Computed values

1. monoclinic SnY$_{6}$Te$_{3}$S$_{2}$ (C2/m): r2SCAN+rVV10 B$_{0}$ 72 GPa
2. rhombohedral CuIrBa$_{6}$ (R$\bar{3}$): r²SCAN B$_{0}$ 12 GPa